Computed values

formula & symmetry & method & mean longitudinal optical phonon energy [meV] \\
\hline
BPS$_4$ & I222, No. 23 & r²SCAN+rVV10 and r²SCAN & 70 \\